1. Y$_3$O$_3$ClF$_2$ in P-3m1, no. 164, (0001) facet: r²SCAN+rVV10 surface energy σ 0.16 J/m^2